DFT results

We ran HSE06 on r2SCAN geometries on an O atom (bonded to 2 In and 2 Zn; 3.24 Å from the defect) at an O vacancy (charge +2; the missing O was bonded to 1 In and 3 Zn; nearest metals Zn at 2.0 Å, In at 2.2 Å, Zn at 2.4 Å, Zn at 2.7 Å and Zn at 3.3 Å) in amorphous-phase InGaZnO4 (remark: such values missed their lab check; a learned potential made the glass; includes a lasting rearrangement of the glass) and found that its quadrupole coupling C_Q of ¹⁷O is 2.45 MHz.

We ran HSE06 on r2SCAN geometries on an O atom (bonded to 2 In and 1 Ga; 3.44 Å from the defect) at interstitial H (charge -1; as H on metal; nearest metals In at 1.8 Å, Ga at 2.3 Å, Ga at 2.9 Å, In at 3.0 Å and Ga at 3.2 Å) in a-In-Ga-O (cation ratio In:Ga = 1:1) (remark: such values missed their lab check; a learned potential made the glass; usually not the lowest form at this charge) and found that its quadrupole coupling C_Q of ¹⁷O is 6.85 MHz.

When an O atom (bonded to 1 In, 1 Ga and 1 Zn; 3.45 Å from the defect) at interstitial H (charge +1; as a hydroxyl; nearest metals Ga at 2.4 Å, Zn at 2.5 Å, Zn at 2.6 Å, Zn at 2.8 Å and Ga at 2.9 Å) in amorphous InGaZnO_x (In/Ga/Zn molar ratio 1/1/2) is calculated with HSE06 on r2SCAN geometries (remark: such values missed their lab check; a learned potential made the glass), the quadrupole coupling C_Q of ¹⁷O is 4.72 MHz.

When an O atom (bonded to 1 In, 1 Ga and 1 Zn; 3.31 Å from the defect) at interstitial H (charge -1; as a hydroxyl; nearest metals Ga at 2.4 Å, Zn at 2.4 Å, Ga at 2.6 Å, In at 2.8 Å and Zn at 2.9 Å) in amorphous InGaZnO_x (In/Ga/Zn molar ratio 2/2/1) is calculated with HSE06 on r2SCAN geometries (remark: such values missed their lab check; a learned potential made the glass; it may ionize in a larger cell; metals trap two of the electrons, and in HSE06 such forms are almost never as stable as charge +1), the quadrupole coupling C_Q of ¹⁷O is 4.45 MHz.